First-principles data

Sn$_3$Zn$_3$As$_4$ (P-42m); PET-OMat-S (machine-learned potential) (remark: without LO-TO splitting); top zone-centre optical mode: 162 cm⁻¹